Q: What does r2SCAN meta-GGA give for Na3Bi2InS6 in C2/m?
A: The bismuth electric field gradient (V_zz) is 2.80 ×10²¹ V/m², the asymmetry parameter of the electric field gradient at Bi is 0.08, the Bi quadrupolar coupling constant C_Q (absolute value) is 28.6 MHz, the highest Bi NQR frequency is 4.77 MHz, the indium electric field gradient (V_zz) is -1.06 ×10²¹ V/m² and the asymmetry parameter of the electric field gradient at In is 0.43.

Task: estimate the r2SCAN+rVV10 result for Tl2CdSiTe4 in I-42m.
Answer: thallium electric field gradient (V_zz) -8.12 ×10²¹ V/m², asymmetry parameter of the electric field gradient at Tl 0.19, cadmium electric field gradient (V_zz) -3.70 ×10²¹ V/m², asymmetry parameter of the electric field gradient at Cd 0.00, silicon electric field gradient (V_zz) 0.079 ×10²¹ V/m² and asymmetry parameter of the electric field gradient at Si 0.00

Q: What does r2SCAN meta-GGA give for thortveitite-type indium pyrosilicate?
A: The indium electric field gradient (V_zz) is 8.86 ×10²¹ V/m², the asymmetry parameter of the electric field gradient at In is 0.26, the In quadrupolar coupling constant C_Q (absolute value) is 165 MHz, the highest In NQR frequency is 27.4 MHz, the silicon electric field gradient (V_zz) is 1.88 ×10²¹ V/m² and the asymmetry parameter of the electric field gradient at Si is 0.47.

Q: What does r2SCAN meta-GGA give for Sr2Rh2Zn in Immm?
A: The zinc electric field gradient (V_zz) is 8.76 ×10²¹ V/m², the asymmetry parameter of the electric field gradient at Zn is 0.55, the Zn quadrupolar coupling constant C_Q (absolute value) is 25.8 MHz and the highest Zn NQR frequency is 7.37 MHz.

Q: What does r2SCAN+rVV10 give for KCu2VCl8 in P-1?
A: The potassium electric field gradient (V_zz) is -1.45 ×10²¹ V/m², the asymmetry parameter of the electric field gradient at K is 0.33, the K quadrupolar coupling constant C_Q (absolute value) is 2.12 MHz, the highest K NQR frequency is 1.08 MHz, the copper electric field gradient (V_zz) is -7.61 ×10²¹ V/m² and the asymmetry parameter of the electric field gradient at Cu is 0.27.

Task: estimate the r2SCAN meta-GGA result for EuThGe2O7 in C2.
Answer: europium electric field gradient (V_zz) 19.5 ×10²¹ V/m², asymmetry parameter of the electric field gradient at Eu 0.65, Eu quadrupolar coupling constant C_Q (absolute value) 426 MHz, highest Eu NQR frequency 119 MHz, thorium electric field gradient (V_zz) 33.3 ×10²¹ V/m² and asymmetry parameter of the electric field gradient at Th 0.67

Task: estimate the r2SCAN+rVV10 result for HgZnSe2 in Pna2_1.
Answer: zinc electric field gradient (V_zz) 0.38 ×10²¹ V/m², asymmetry parameter of the electric field gradient at Zn 0.35, Zn quadrupolar coupling constant C_Q (absolute value) 1.11 MHz and highest Zn NQR frequency 0.327 MHz

Task: estimate the r2SCAN+rVV10 result for C6H18CoHgN4Sb2Se5 in P-1.
Answer: cobalt electric field gradient (V_zz) -4.92 ×10²¹ V/m², asymmetry parameter of the electric field gradient at Co 0.24, Co quadrupolar coupling constant C_Q (absolute value) 50.0 MHz and highest Co NQR frequency 10.7 MHz

Q: What does r2SCAN meta-GGA give for Hf2Co7 in Fmmm?
A: The hafnium electric field gradient (V_zz) is 9.60 ×10²¹ V/m², the asymmetry parameter of the electric field gradient at Hf is 0.49, the Hf quadrupolar coupling constant C_Q (absolute value) is 782 MHz and the highest Hf NQR frequency is 163 MHz.

Task: estimate the r2SCAN meta-GGA result for La3Co4Si4 in I-43m.
Answer: lanthanum electric field gradient (V_zz) -30.9 ×10²¹ V/m², asymmetry parameter of the electric field gradient at La 0.00, La quadrupolar coupling constant C_Q (absolute value) 154 MHz, highest La NQR frequency 32.9 MHz, cobalt electric field gradient (V_zz) 1.31 ×10²¹ V/m² and asymmetry parameter of the electric field gradient at Co 0.00

Task: estimate the r2SCAN+rVV10 result for BiSn2Te3 in Immm.
Answer: bismuth electric field gradient (V_zz) -20.5 ×10²¹ V/m², asymmetry parameter of the electric field gradient at Bi 0.58, Bi quadrupolar coupling constant C_Q (absolute value) 209 MHz, highest Bi NQR frequency 33.9 MHz, tin electric field gradient (V_zz) 2.82 ×10²¹ V/m² and asymmetry parameter of the electric field gradient at Sn 0.04

Q: What does r2SCAN+rVV10 give for BaEuMgSb2 in Cmc2_1?
A: The barium electric field gradient (V_zz) is 4.94 ×10²¹ V/m², the asymmetry parameter of the electric field gradient at Ba is 0.55, the Ba quadrupolar coupling constant C_Q (absolute value) is 28.2 MHz, the highest Ba NQR frequency is 14.8 MHz, the europium electric field gradient (V_zz) is 6.62 ×10²¹ V/m² and the asymmetry parameter of the electric field gradient at Eu is 0.13.

Task: estimate the r2SCAN meta-GGA result for Fr2MgSn in Cmcm.
Answer: francium electric field gradient (V_zz) -11.6 ×10²¹ V/m², asymmetry parameter of the electric field gradient at Fr 0.19, magnesium electric field gradient (V_zz) -4.03 ×10²¹ V/m², asymmetry parameter of the electric field gradient at Mg 0.14, Mg quadrupolar coupling constant C_Q (absolute value) 19.4 MHz and highest Mg NQR frequency 5.79 MHz

Q: What does r2SCAN meta-GGA give for Mg8Rh2Pt in C2/m?
A: The rhodium electric field gradient (V_zz) is 0.81 ×10²¹ V/m² and the asymmetry parameter of the electric field gradient at Rh is 0.81.

Task: estimate the r2SCAN meta-GGA result for CaP6N12H4 in Cmce.
Answer: calcium electric field gradient (V_zz) -2.23 ×10²¹ V/m², asymmetry parameter of the electric field gradient at Ca 0.07, Ca quadrupolar coupling constant C_Q (absolute value) 2.20 MHz, highest Ca NQR frequency 0.472 MHz, hydrogen electric field gradient (V_zz) 3.36 ×10²¹ V/m² and asymmetry parameter of the electric field gradient at H 0.18

Q: What does r2SCAN meta-GGA give for K2SrCeO4 in P2/m?
A: The strontium electric field gradient (V_zz) is 9.72 ×10²¹ V/m², the asymmetry parameter of the electric field gradient at Sr is 0.64, the Sr quadrupolar coupling constant C_Q (absolute value) is 71.7 MHz, the highest Sr NQR frequency is 11.6 MHz, the cerium electric field gradient (V_zz) is 21.2 ×10²¹ V/m² and the asymmetry parameter of the electric field gradient at Ce is 0.30.

Task: estimate the r2SCAN meta-GGA result for Ba2LaCu6 in P6/mmm.
Answer: barium electric field gradient (V_zz) -1.06 ×10²¹ V/m², asymmetry parameter of the electric field gradient at Ba 0.00, Ba quadrupolar coupling constant C_Q (absolute value) 6.04 MHz, highest Ba NQR frequency 3.02 MHz, lanthanum electric field gradient (V_zz) -8.17 ×10²¹ V/m² and asymmetry parameter of the electric field gradient at La 0.00

Task: estimate the r2SCAN+rVV10 result for Nb2TeSe8 in I422.
Answer: tellurium electric field gradient (V_zz) 54.4 ×10²¹ V/m² and asymmetry parameter of the electric field gradient at Te 0.00

Task: estimate the r2SCAN meta-GGA result for Sr2SeF2 in I4/mmm.
Answer: strontium electric field gradient (V_zz) 1.82 ×10²¹ V/m², asymmetry parameter of the electric field gradient at Sr 0.00, Sr quadrupolar coupling constant C_Q (absolute value) 13.4 MHz, highest Sr NQR frequency 2.23 MHz, selenium electric field gradient (V_zz) 0.61 ×10²¹ V/m² and asymmetry parameter of the electric field gradient at Se 0.00

Task: estimate the r2SCAN meta-GGA result for Sc6Mg5Ga in Cmmm.
Answer: gallium electric field gradient (V_zz) 0.73 ×10²¹ V/m², asymmetry parameter of the electric field gradient at Ga 0.17, Ga quadrupolar coupling constant C_Q (absolute value) 3.03 MHz and highest Ga NQR frequency 1.52 MHz

Task: estimate the r2SCAN meta-GGA result for Ti6CON in P4_2nm.
Answer: nitrogen electric field gradient (V_zz) 0.19 ×10²¹ V/m², asymmetry parameter of the electric field gradient at N 0.61, N quadrupolar coupling constant C_Q (absolute value) 0.095 MHz and highest N NQR frequency 0.085 MHz

Task: estimate the r2SCAN+rVV10 result for RbRe2O4F7 in P2/c.
Answer: rubidium electric field gradient (V_zz) 0.78 ×10²¹ V/m², asymmetry parameter of the electric field gradient at Rb 0.47, Rb quadrupolar coupling constant C_Q (absolute value) 2.51 MHz, highest Rb NQR frequency 1.30 MHz, rhenium electric field gradient (V_zz) -33.7 ×10²¹ V/m² and asymmetry parameter of the electric field gradient at Re 0.26

Task: estimate the r2SCAN+rVV10 result for C6H2CaO4S in Pbcm.
Answer: calcium electric field gradient (V_zz) 1.80 ×10²¹ V/m², asymmetry parameter of the electric field gradient at Ca 0.37, Ca quadrupolar coupling constant C_Q (absolute value) 1.77 MHz, highest Ca NQR frequency 0.375 MHz, hydrogen electric field gradient (V_zz) 2.92 ×10²¹ V/m² and asymmetry parameter of the electric field gradient at H 0.05

Q: What does r2SCAN meta-GGA give for LaNiBC in P4/nmm?
A: The carbon electric field gradient (V_zz) is -2.25 ×10²¹ V/m² and the asymmetry parameter of the electric field gradient at C is 0.00.

Task: estimate the r2SCAN meta-GGA result for SrLa3Al2 in Pmc2_1.
Answer: strontium electric field gradient (V_zz) 3.31 ×10²¹ V/m², asymmetry parameter of the electric field gradient at Sr 0.27, Sr quadrupolar coupling constant C_Q (absolute value) 24.4 MHz and highest Sr NQR frequency 4.04 MHz

Q: What does r2SCAN+rVV10 give for C13H8O3S in C2/c?
A: The sulfur electric field gradient (V_zz) is -0.93 ×10²¹ V/m², the asymmetry parameter of the electric field gradient at S is 0.44, the S quadrupolar coupling constant C_Q (absolute value) is 1.56 MHz and the highest S NQR frequency is 0.803 MHz.

Q: What does r2SCAN meta-GGA give for CaY2Ag2Al7 in R-3m?
A: The silver electric field gradient (V_zz) is -3.51 ×10²¹ V/m² and the asymmetry parameter of the electric field gradient at Ag is 0.00.

Task: estimate the r2SCAN meta-GGA result for Ag3Sn2Si3P6 in I-43m.
Answer: phosphorus electric field gradient (V_zz) 3.10 ×10²¹ V/m² and asymmetry parameter of the electric field gradient at P 0.82

Task: estimate the r2SCAN+U+rVV10 result for KCu2MoCl8 in P-1.
Answer: potassium electric field gradient (V_zz) -1.75 ×10²¹ V/m², asymmetry parameter of the electric field gradient at K 0.17, K quadrupolar coupling constant C_Q (absolute value) 2.55 MHz, highest K NQR frequency 1.28 MHz, copper electric field gradient (V_zz) -7.93 ×10²¹ V/m² and asymmetry parameter of the electric field gradient at Cu 0.24

Task: estimate the r2SCAN meta-GGA result for BaMg3Sn3 in P2_1/m.
Answer: barium electric field gradient (V_zz) 1.10 ×10²¹ V/m², asymmetry parameter of the electric field gradient at Ba 0.80, Ba quadrupolar coupling constant C_Q (absolute value) 6.30 MHz and highest Ba NQR frequency 3.47 MHz

Task: estimate the r2SCAN+rVV10 result for Sr3B2Se6 in C2/c.
Answer: boron electric field gradient (V_zz) 2.44 ×10²¹ V/m², asymmetry parameter of the electric field gradient at B 0.05, B quadrupolar coupling constant C_Q (absolute value) 2.40 MHz and highest B NQR frequency 1.20 MHz

Task: estimate the r2SCAN meta-GGA result for NiRhPt2 in P4/mmm.
Answer: nickel electric field gradient (V_zz) 3.73 ×10²¹ V/m², asymmetry parameter of the electric field gradient at Ni 0.00, Ni quadrupolar coupling constant C_Q (absolute value) 14.6 MHz, highest Ni NQR frequency 7.30 MHz, rhodium electric field gradient (V_zz) -2.03 ×10²¹ V/m² and asymmetry parameter of the electric field gradient at Rh 0.00